Simulation summary

Task: estimate the HLE17 result for Cd2SnSSe2 (P3m1).
Answer: mean electron effective mass 0.85 electron masses